Computed values

- Al5RhW2 in No. 123: SCAN density of states within about 0.4 eV of the Fermi energy 0.560 states/eV per atom
- La2Mn3P4Rh in No. 115, neutral Rh-on-Mn antisite defect (Rh_Mn) (site 3 of 3), supercell of 30 atoms: r2SCAN density of states within about 0.4 eV of the Fermi energy 0.618 states/eV per atom, spin polarisation near the Fermi level -4.89 %, total magnetization of the cell 26.4 μ_B, maximum atom-resolved spin moment 3.277 μ_B
- BaMg6Ag2 in P4/mmm: LDA density of states within about 0.4 eV of the Fermi energy 0.498 states/eV per atom
- BiGaIn6 in No. 123, In-site Mg (Mg_In) (next to 4 Ga and 8 In), on 1 of 24 sublattice sites: r2SCAN density of states within about 0.4 eV of the Fermi energy 0.417 states/eV per atom
- Co2Si2Zr in No. 139, Si-site As (As_Si), on 1 of 10 sublattice sites: OFR2 density of states within about 0.4 eV of the Fermi energy 0.576 states/eV per atom
- FeNiRh4S8 in No. 216: r2SCAN density of states within about 0.4 eV of the Fermi energy 0.540 states/eV per atom, alloy formation enthalpy from the Fd-3m parent compounds FeRh2S4 and NiRh2S4 -7.526 meV/atom
- Co2Fe6NiPt in No. 99: HISS density of states within about 0.4 eV of the Fermi energy 0.245 states/eV per atom, spin polarisation near the Fermi level -20.79 %, maximum atom-resolved spin moment 3.556 μ_B
- GaPtV6 in No. 200, Ga-site Sn (Sn_Ga), on 1 of 4 sublattice sites: r2SCAN density of states within about 0.4 eV of the Fermi energy 1.127 states/eV per atom
- Ti3AlC in Pm-3m, As substituting for Al, 14.3% As: r2SCAN density of states within about 0.4 eV of the Fermi energy 0.731 states/eV per atom
- Ba2Ge4IrPt3 in No. 115, neutral Pt-site vacancy (V_Pt) (4-fold site), supercell of 30 atoms: r2SCAN density of states within about 0.4 eV of the Fermi energy 0.478 states/eV per atom
- Ta3AlC in Cmcm, Hf substituting for Ta (15-fold site), 16.7% Hf: LDA density of states within about 0.4 eV of the Fermi energy 0.424 states/eV per atom
- BiC2Pb3Sc8 in No. 38: r2SCAN density of states within about 0.4 eV of the Fermi energy 0.499 states/eV per atom, alloy formation enthalpy from the I4/mmm parent compounds Sc4CPb2 and Sc4CBi2 -4.853 meV/atom
- Rh2Sc3Sn in No. 123: PBEsol density of states within about 0.4 eV of the Fermi energy 0.515 states/eV per atom
- CuTe4Y5 in No. 87, Cu-site Au (Au_Cu), on 1 of 4 sublattice sites: HSE06 density of states within about 0.4 eV of the Fermi energy 0.413 states/eV per atom
- ordered LaAs0.5Sb0.5 in No. 194, neutral Sb-site vacancy (V_Sb), supercell of 32 atoms: mTASK density of states within about 0.4 eV of the Fermi energy 0.279 states/eV per atom
- Hf3IrSb2Zr3 in No. 157: r2SCAN density of states within about 0.4 eV of the Fermi energy 0.677 states/eV per atom